Computed values

Q: What does r2SCAN+rVV10 give for Pnma ThSe2(001) on P-3m1 SrMg2As2(0001)?
A: The ideal work of separation is 1.16 J m⁻², the shortest film–substrate distance is 2.54 Å and the interfacial dipole shift is 0.785 eV.

Task: estimate the r2SCAN+rVV10 result for Pnma Cs2S(100) on Pnma CaTiO3(010).
Answer: ideal work of separation 0.647 J m⁻², shortest film–substrate distance 2.39 Å and interfacial dipole shift -2.73 eV

Task: estimate the r2SCAN+rVV10 result for a film of bcc Na(110) on B2 TiRe(100), coincidence cell 2.
Answer: ideal work of separation 1.72 J m⁻², shortest film–substrate distance 3.10 Å and contact potential -1.74 eV

Task: estimate the r2SCAN+rVV10 result for a film of tetragonal CuAlSe₂(101) on monoclinic Ga₂O₃(100).
Answer: ideal work of separation 0.555 J m⁻², shortest film–substrate distance 1.82 Å and interfacial dipole shift 1.29 eV

Task: estimate the r2SCAN+rVV10 result for a film of cubic AgBr(100) on cubic AlAs(100).
Answer: ideal work of separation 0.992 J m⁻², shortest film–substrate distance 2.59 Å and interfacial dipole shift -1.38 eV

Q: What does r2SCAN+rVV10 give for a film of cubic BaMoO₃(100) on bcc W(100), coincidence cell 2?
A: The ideal work of separation is 3.68 J m⁻², the shortest film–substrate distance is 2.07 Å and the contact potential is -1.29 eV.

Task: estimate the r2SCAN+rVV10 result for Pnma YCuS2(100) on P42/mnm MgF2(110).
Answer: ideal work of separation 1.12 J m⁻², shortest film–substrate distance 2.31 Å and interfacial dipole shift 0.146 eV

Task: estimate the r2SCAN+rVV10 result for a film of tetragonal Sn(100) on tetragonal Pt₃Ge(101).
Answer: ideal work of separation 2.24 J m⁻², shortest film–substrate distance 2.66 Å and contact potential -1.24 eV

Task: estimate the r2SCAN+rVV10 result for a film of Heusler Co₂FeSi(110) on cubic SiGe(110) (remark: this method failed a lab check: work of separation).
Answer: ideal work of separation 3.03 J m⁻²

Task: estimate the r2SCAN+rVV10 result for a film of cubic BP(110) on orthorhombic LaInO₃(100).
Answer: ideal work of separation 2.19 J m⁻², shortest film–substrate distance 1.43 Å and interfacial dipole shift 1.47 eV

Q: What does r2SCAN+rVV10 give for a film of cubic TiCoSb(100) on monoclinic Al₂O₃(100)?
A: The ideal work of separation is 0.911 J m⁻², the shortest film–substrate distance is 1.97 Å and the interfacial dipole shift is 0.243 eV.

Q: What does r2SCAN+rVV10 give for a film of fcc Pt(100) on tetragonal LaOBr(001) (remark: this method failed a lab check: work of separation)?
A: The ideal work of separation is 0.603 J m⁻².

Q: What does r2SCAN+rVV10 give for a film of cubic FeSi(100) on tetragonal BPO₄(100)?
A: The ideal work of separation is 0.398 J m⁻², the shortest film–substrate distance is 2.16 Å and the interfacial dipole shift is 0.904 eV.

Task: estimate the r2SCAN+rVV10 result for Fm-3m Co2FeGa(111) on Pnma PdSi(101).
Answer: ideal work of separation 4.78 J m⁻², shortest film–substrate distance 2.26 Å and contact potential -0.573 eV

Q: What does r2SCAN+rVV10 give for Fm-3m Cu(111) on P3m1 CuScS2(11-20) (remark: this method failed a lab check: work of separation)?
A: The ideal work of separation is 1.47 J m⁻².

Q: What does r2SCAN+rVV10 give for a film of bcc Li(110) on hexagonal ZrB₂(112̄0)?
A: The ideal work of separation is 2.64 J m⁻², the shortest film–substrate distance is 2.23 Å and the contact potential is -0.845 eV.

Q: What does r2SCAN+rVV10 give for F-43m CdTe(110) on Ia-3 La2O3(110)?
A: The ideal work of separation is 0.419 J m⁻², the shortest film–substrate distance is 2.13 Å and the interfacial dipole shift is 1.29 eV.

Q: What does r2SCAN+rVV10 give for a film of fcc Al(111) on trigonal MgBe₂N₂(0001), coincidence cell 4 (remark: this method failed a lab check: work of separation)?
A: The ideal work of separation is 0.827 J m⁻².

Task: estimate the r2SCAN+rVV10 result for R-3m Bi(0001) on Pmn21 Cu2HgSiS4(110) (remark: this method failed a lab check: work of separation).
Answer: ideal work of separation 0.367 J m⁻²

Q: What does r2SCAN+rVV10 give for a film of cubic RuSi(110) on tetragonal SnO₂(110), coincidence cell 4?
A: The ideal work of separation is 1.78 J m⁻², the shortest film–substrate distance is 1.72 Å and the interfacial dipole shift is -0.786 eV.

Task: estimate the r2SCAN+rVV10 result for Cmcm Nb2B3(010) on R-3m PtCoO2(01-12).
Answer: ideal work of separation 3.80 J m⁻², shortest film–substrate distance 2.00 Å and contact potential -0.677 eV

Q: What does r2SCAN+rVV10 give for TiN(001) on HfO2(100) (polar orthorhombic hafnia structure) (remark: this method failed a lab check: a work of adhesion's change between two substrates)?
A: The ideal work of separation is 1.86 J m⁻², the min(W_sep, 2γ_metal) is 1.86 J m⁻² and the Young–Dupré contact angle is 87.6 degrees.

Q: What does r2SCAN+rVV10 give for a film of hexagonal MoTe₂(0001) on rhombohedral InSe(0001)?
A: The ideal work of separation is 0.249 J m⁻², the shortest film–substrate distance is 3.73 Å and the interfacial dipole shift is -0.0845 eV.

Task: estimate the r2SCAN+rVV10 result for a film of monoclinic Y₂SiO₅(101̄) on cubic MgSe₂(100).
Answer: ideal work of separation 1.06 J m⁻², shortest film–substrate distance 2.02 Å and interfacial dipole shift -1.31 eV

Q: What does r2SCAN+rVV10 give for a film of hexagonal Sr₃GaN₃(101̄1) on tetragonal SnO₂(110)?
A: The ideal work of separation is 1.62 J m⁻², the shortest film–substrate distance is 2.07 Å and the interfacial dipole shift is -3.77 eV.

Q: What does r2SCAN+rVV10 give for a film of bcc Li(111) on hexagonal Be(0001)?
A: The ideal work of separation is 2.03 J m⁻², the shortest film–substrate distance is 2.21 Å and the contact potential is -2.50 eV.

Task: estimate the r2SCAN+rVV10 result for a film of orthorhombic Pt₂Ge₃(100) on CsCl-type PrCd(110).
Answer: ideal work of separation 2.67 J m⁻², shortest film–substrate distance 2.60 Å and contact potential 1.17 eV

Task: estimate the r2SCAN+rVV10 result for a film of chalcopyrite CuBS₂(110) on chalcopyrite CuAlTe₂(103).
Answer: ideal work of separation 0.339 J m⁻², shortest film–substrate distance 2.30 Å and interfacial dipole shift -0.0442 eV

Q: What does r2SCAN+rVV10 give for a film of rhombohedral CdCN₂(011̄2) on cubic CdSe(100)?
A: The ideal work of separation is 0.499 J m⁻², the shortest film–substrate distance is 2.38 Å and the interfacial dipole shift is -0.510 eV.

Q: What does r2SCAN+rVV10 give for a film of cubic VN(100) on orthorhombic Y₃Ge₅(001)?
A: The ideal work of separation is 1.49 J m⁻², the shortest film–substrate distance is 2.05 Å and the contact potential is -0.596 eV.

Task: estimate the r2SCAN+rVV10 result for a film of cubic GaP(100) on hexagonal Na₃Sb(101̄1), coincidence cell 3.
Answer: ideal work of separation 0.928 J m⁻², shortest film–substrate distance 2.60 Å and interfacial dipole shift 2.34 eV

Q: What does r2SCAN+rVV10 give for a film of cubic LaRh₂(111) on fcc Cu(111), coincidence cell 2?
A: The ideal work of separation is 2.57 J m⁻², the shortest film–substrate distance is 2.47 Å and the contact potential is -1.87 eV.